Computed values

With r²SCAN+rVV10, we obtain for o-Hf0.75Zr0.25O2 (Pca2₁, polar) with 6.25% of O sites vacant and uncompensated (zero external stress, one special quasi-random Hf24Zr8O60 cell, domain-wall-free switching with interchange of the spacer and polar layers) (remark: not checked against measurements; an electronic state is unsure; a structure wasn't relaxed in its final electronic state) an energy of the reversed state relative to the start, with the dopants left in place of 20.7 meV per formula unit. With r²SCAN+rVV10, we obtain for the band of the Si-O stretch of OH bonded to Hf and Si (one mode per cell) at the reacting site before the step O-HfCl3* + MeNH2 → O-HfCl2(NHMe)* + HCl (earlier: HfCl4 binds at O-H and loses Cl as HCl) on OH-terminated α-cristobalite SiO2(101) with 4.9 single Si-OH groups per nm² (cell area 1.6 nm²) (remark: such values missed their lab check in r2SCAN+rVV10; less sure, as it couples to atoms that were held) a harmonic wavenumber of 829 cm-1 and a harmonic wavenumber with D in place of H of 809 cm-1. Calculations on [VF2(OH)2(H2O)2]− in water (distorted octahedral, spin multiplicity 3) with ωB97M-V/SMD//B3LYP-D4 with no outer waters yield a lowest Wiberg bond order from V to F of 0.43, a highest Wiberg bond order from V to F of 0.44, a lowest Wiberg bond order from V to hydroxide of 0.62, a highest Wiberg bond order from V to hydroxide of 0.68, a lowest Wiberg bond order from V to water of 0.18 and a highest Wiberg bond order from V to water of 0.22. Calculations on a strontium atom occupying a hafnium lattice site adjacent to an yttrium atom occupying a hafnium lattice site (Sr(Hf)–Y(Hf)) in HfO2 (Pca2_1, #29) (charge 0, spin 1/2, about C1 symmetry, nucleus: Hf with 7 O at 2.02 to 2.25 Å, 4.39 Å from the atom with the most spin) with hybrid DFT (HSE06) (remark: a lower, rearranged state exists; the electron may be partly the host's own; the isotropic part lacks core polarization) yield an isotropic ¹⁷⁷Hf hyperfine coupling a of 5.09 MHz and an axial ¹⁷⁷Hf hyperfine coupling b (A∥ = a + 2b) of 2.47 MHz.